{"formula": "ScYAlN3", "sg": "Imm2, no. 44", "xc": "DFT-PBEsol", "hole eff. mass (directional harmonic avg.) [m_e]": 0.412}
{"formula": "Ga5AlN6", "sg": "Cm, no. 8", "xc": "DFT-PBEsol", "hole eff. mass (directional harmonic avg.) [m_e]": 0.414}